{"compound": "ordered Mo₀.₅W₀.₅SiGe", "space_group": "Cmmm", "method": "LAK", "calculated energy band gap [eV]": 0.00}
{"compound": "ordered RbInSe₀.₅S₁.₅", "space_group": "Pm", "method": "MN15", "calculated energy band gap [eV]": 3.49}
{"compound": "Ca₂AlSi(010)", "space_group": "Amm2", "system": "11.1 Å film", "method": "HSE", "calculated energy band gap [eV]": 0.00}
{"compound": "TaMoN₂(112̄0)", "space_group": "P6̄m2", "system": "4.3 Å film", "method": "HSE", "calculated energy band gap [eV]": 0.00}
{"compound": "Sc₆TeSSe", "space_group": "Cm", "method": "SG4", "calculated energy band gap [eV]": 0.00}
{"compound": "SrLaAu₃(001)", "space_group": "Cmcm", "system": "6.9 Å film", "method": "HSEsol", "calculated energy band gap [eV]": 0.00}
{"compound": "ScCuIn(101̄0)", "space_group": "P6̄2m", "system": "19.0 Å film", "method": "r²SCAN", "calculated energy band gap [eV]": 0.00}
{"compound": "ordered NbMo₀.₅W₀.₅Se₄", "space_group": "Pm", "method": "HSE06+D3(BJ)", "calculated energy band gap [eV]": 0.00}